{"formula": "bare wurtzite ZnO(10-10)", "case": "surface Zn atom (bonded to 3 O, and to S of the adsorbate; 0.2 Å above the adsorbate-free surface's top heavy atom) beside reacted EtSH (split into C2H5S (on Zn) and H (on O)), coverage 0.75 per nm²", "xc": "PBEsol ΔSCF on r2SCAN+rVV10 geometries", "remark": "its lab check passed, but had no case like this; other products may be lower", "EB(Zn 2p3/2) − EB(substrate Zn 2p3/2) [eV]": -0.04}